Computed values

rev-vdW-DF2 gives solid Li2(hmds)2(C5H10O)2 (C5H10O has SMILES C1CCOCC1) (molecular solid, P21/c, 4 f.u. per primitive cell) a mean Li-O bond length of 1.939 Å, a mean bridged Li-Li distance of 2.440 Å, a mean Li-N bond length of 2.021 Å, a shortest intermolecular H-H contact of 2.17 Å, a shortest intermolecular C-H contact of 2.78 Å and a shortest intermolecular C-C contact of 3.57 Å.